formula, symmetry, case, functional, remark, specific surface energy [J m⁻²]
ScZn3, P63/mmc, "(0001) surface, 4.4 Å film", DFT (PBE), -, 1.08
RuNiAl₃(1 1 0) slab, No. 107, 4.4 Å thick, DFT (r2SCAN), doubtful: it includes the strain energy of another functional's geometry, 1.81
VWGe2Si2, Cmmm, "(010) surface, 16.1 Å film", WC, doubtful: it includes the strain energy of another functional's geometry, 1.95
w-BN, P63mc, "(10-10) surface, 6.6 Å film", PET-OMat-S (machine-learned potential), -, -0.59
zinc-blende aluminum nitride(1 1 0) slab, -, 9.3 Å thick, SevenNet-l3i5+D3(BJ) (machine-learned potential), -, 2.72
HfTiN, Cmmm, "(100) surface, 13.9 Å film", DFT (PBE), -, 2.22
CSi₂(11-20) slab, No. 156, 6.4 Å thick, non-SCC DFTB (tight binding), -, 1.61
δ-dinickel silicide(0 1 0) slab, -, 3.7 Å thick, DFT (PBE), doubtful: it includes the strain energy of another functional's geometry, 2.00